DFT results

(100)-oriented Rh8Sn surface (I4/mmm, no. 139), 8.1 Å film
functional: HSE06
remark: doubtful: it includes the strain energy of another functional's geometry
surface formation energy: 2.25 J m-2

(11-20)-oriented CoPt3Ni3 surface (R3m, no. 160), 6.6 Å film
functional: r2SCAN
work function φ: 4.80 eV

Sn2Ge2S3Se5, In substituting for Ge (next to 2 S and 4 Se) in a sheet, 1 in 4
functional: HSE06
calculated widest band gap in the vicinity of the Fermi level: 1.006 eV
calculated HOMO-LUMO gap: 0.000 eV

Sc2RuNi (Fm-3m)
functional: r2SCAN+SOC
density of electronic states g(E) within roughly 0.4 eV on either side of the Fermi level: 0.418 states/eV per atom